First-principles data

| crystal | case | method | remark | log10 uptake-rate ratio, W(110) over SiO2, at 150 °C (lower bound) | log10 uptake-rate ratio, W(110) over SiO2, at 250 °C (lower bound) | upper limit of log10 of the uptake rate on W(110) over that on SiO2 at 150 °C | upper limit of log10 of the uptake rate on W(110) over that on SiO2 at 250 °C |
|---|---|---|---|---|---|---|---|
| bare W(110) versus amorphous SiO2 with 4.1 OH per nm² | initial uptake of isopropoxodimethylaluminium after the inhibitor (dimethylamino)trimethylsilane (100 Pa; a full layer wherever it stays), precursor at 10 Pa | transition-state theory on optB88-vdW//r²SCAN+rVV10 (no better than guessing on published processes) | r2SCAN+rVV10 missed its lab check on sticking probabilities; first steps on ideal surfaces, not a film's selectivity; one patch of a glass that a learned potential made; the limits are for a further step that takes 1 s or no time; the reference surface relaxed to a lower form; the slab has a lower form; this approach missed its lab check on selectivity; uptake on SiO2 is rough; uptake on W(110) is rough | 1.6 | 0.3 | 6.2 | 5.4 |